Calculations on hexagonal ZrIrSn in P6̄2c (geometry optimized at the r²SCAN level) with HSE06 + Boltzmann transport with a constant relaxation time (remark: the same calculation in r2SCAN missed its lab check on Hall coefficients for a constant mean free path; so anisotropic that a polycrystal's value can lie far from the mean) yield an ordinary Hall coefficient R_0 at 295 K in a weak field parallel to a (negative for electron-like carriers) of -1.75 ×10⁻¹⁰ m³/C, a normal Hall coefficient at 295 K in a weak magnetic field parallel to c (negative for n-type conduction) of -11.6 ×10⁻¹⁰ m³/C and an ordinary R_H at 295 K (low-field limit, directional average, negative if electron-like) of -5.02 ×10⁻¹⁰ m³/C.

With B2GP-PLYP-D3(BJ)//ωB97X-D3(BJ), we obtain for gaseous TaCl4(O2CH) (name: tetrachloro(formato)tantalum) (remark: not checked against measurements) a vertical ionization energy of 11.28 eV, an adiabatic ionisation potential (AIP) of 10.23 eV, a vertical EA of 2.09 eV, an adiabatic EA of 2.37 eV and an anion vertical detachment energy of 2.64 eV.

With rev-vdW-DF2, we obtain for the surface reaction CH₂NC* → CHNC* + H* on the Si-terminated IrSi(011) surface (axes b < a < c) (remark: not checked against measurements) a reaction energy at infinite separation of the adsorbed species of 0.56 eV.

With PBE0-D3(BJ)//ωB97X-D3(BJ), we obtain for the gas-phase dissociative ionization e⁻ + SiCl(NHMe) → SiCl + NHMe⁺ (rearranged) + 2 e⁻ (remark: not checked against measurements) a thermodynamic threshold energy at 0 K of 10.24 eV.

Calculations on 4H-SiC (P63mc) with Al on 1.56% of the C sites (7.6×10²⁰ cm⁻³) (periodic array of neutral dopants, site beside 4 Si (hexagonal), at the undoped r2SCAN lattice, site symmetry 3m, no spin-orbit coupling) with LAK on r²SCAN geometries (remark: not checked against measurements; another form is close in energy, and other methods may prefer it) yield a calculated VBM-referenced mean energy of the in-gap impurity band (IB) for majority spin of 1.01 eV, a calculated lowest energy of the dopant-induced majority-spin band in the gap, referenced to the top of the valence band of 0.76 eV, a calculated top of the majority-spin in-gap impurity band relative to the VBM of 1.23 eV, an occupancy of the majority-spin in-gap impurity band of 100 %, a projection of the spin-up (majority) in-gap impurity band onto the Al atom of 20 % and a contribution of the atoms neighboring Al to the majority-spin in-gap impurity band of 30 %.

With ωB97M-V//PBE0-D3(BJ), we obtain for the gas-phase reaction TeHPh → Te + C6H6 (remark: not checked against measurements; spin-orbit coupling is treated only roughly) a reaction enthalpy change, ΔH_rxn (298 K) of 61.2 kJ/mol, a ΔG_rxn at 298 K and 1 bar of 33 kJ/mol, a ΔG_rxn at 500 K and 1 bar of 14 kJ/mol and a ΔG_rxn at 700 K and 1 bar of -5 kJ/mol.

With r2SCAN meta-GGA, we obtain for polar orthorhombic (Pca21) HfO₂ with Yb on 18.8% of the cation sites and compensating vacancies on 4.69% of the O sites (at zero stress, single quasirandom Hf₂₆Yb₆O₆₁ supercell without domain walls, tensor axes: 1 long axis, 3 along P (P = 0 in fluorite)) (remark: not checked against measurements; the polar phase is strongly distorted; a more distorted form of the stress-free polar phase is lower) a d33 piezoelectric coefficient of 0.4 pm/V, a d31 piezoelectric coefficient of 2.0 pm/V, a d32 piezoelectric coefficient of -1.3 pm/V, a d15 piezoelectric coefficient of 5.6 pm/V, a d24 piezoelectric coefficient of 12.6 pm/V and an effective thin-film piezoelectric constant d33,f, clamped in plane, along c of 0.48 pm/V.

With r²SCAN on HSE06 geometries, we obtain for the (Hᵢ + C_Si) complex in zinc-blende Si₀.₅Ge₀.₅ in F4̄3m (an ordered alloy, charge 0, spin 1/2, about C3v symmetry, nucleus: Si with 4 Ge at 2.39 to 2.40 Å, 5.81 Å from the atom with the most spin, mean of 3 alike) a Voronoi spin population of the atom of 0.027 electrons.

With r²SCAN ΔSCF, we obtain for Ag on Zn's site next to a vacancy of O in wurtzite ZnO in P63mc (charge -1, atom: O with 3 Zn at 1.93 to 1.94 Å and 1 Ag at 2.36 Å, 2.4 Å from the defect) (remark: such values missed their lab check) an O 1s XPS chemical shift relative to the defect-free host of -1.06 eV, an initial-state contribution to the O 1s core-level shift relative to the perfect crystal of -0.94 eV and a screening contribution to the O 1s binding-energy shift with respect to the pristine crystal of -0.12 eV.

With r²SCAN+rVV10, we obtain for the reaction Si-N + H2 → Si-H + H-N of one molecule with one Si-N bond in hydrogenated amorphous silicon carbonitride (SiCN:H) with 39% H (modelled as Si36N22C28H54) (at one 1.77 Å bond picked as typical, with the attacked Si bonded to 1 N and 3 C, and the leaving N to 3 Si at angles of 113° and 119° to the bond) (remark: the glass is a bond-switching model) a zero-point correction ΔE_ZPE for the intact molecule adjacent to the bond before reaction (vs. isolated molecule and pristine glass) of 0.03 eV and a zero-point vibrational energy correction to the reaction energy (isolated molecule and bare glass as reactants) of 0.25 eV.

With HSE06//r²SCAN+rVV10, we obtain for the removal of one surface atom as AlCl3(g) on AlN(101̄0) surface carrying 8.6 adsorbed chlorine atoms per nm², with no adsorbates beforehand (0.93 nm² supercell) (remark: not checked against measurements; a rebuilt layer, which a real surface needn't reach; an upper bound) a removal energy at the easiest site found, with any ligands taken from the surface of 0.27 eV.

With DFT (PBEsol), we obtain for Ag_Mo in Mo (remark: this method missed its lab check) a relaxation volume of 1.1 Å^3, a slope of the defect formation energy versus biaxial strain in the (110) plane (tensile positive) of -21 meV/% and a dE_f/dε (uniaxial stress ∥ [100], tensile ε > 0) of -9 meV/%.